- MnPtPd₂ [No. 123]: PBEsol stiffness matrix element C13 173.7 GPa, stiffness matrix element C33 279.4 GPa, stiffness matrix element C44 112.6 GPa, largest on-site spin moment 3.712 μB, magnetocrystalline anisotropy K per atom (K > 0 for an easy axis) -0.188 meV/atom, magnetocrystalline anisotropy energy density (positive for an easy axis) -2.106 MJ/m³
- FeCoNi₆ [No. 123]: r2SCAN stiffness matrix element C13 172.8 GPa, stiffness matrix element C33 297.9 GPa, stiffness matrix element C44 137.6 GPa, largest on-site spin moment 3.182 μB, orbital magnetic moment of the most magnetic element 0.051 μB, isotropic Poisson ratio (VRH) 0.295
- CdBe2ZnS4 [P3m1]: PBEsol stiffness matrix element C13 47.55 GPa, stiffness matrix element C33 181.6 GPa, stiffness matrix element C44 28.42 GPa, isotropic Poisson ratio (VRH) 0.305, isotropic aggregate V_P 5.749 km/s, aggregate shear-wave velocity V_S 3.047 km/s
- Mn7Sn [I4/mmm]: r2SCAN (remark: not the ground state; doubtful) stiffness matrix element C13 57.65 GPa, stiffness matrix element C33 92.61 GPa, stiffness matrix element C44 74.43 GPa, largest on-site spin moment 3.900 μB, isotropic Poisson ratio (VRH) 0.212, isotropic aggregate V_P 4.355 km/s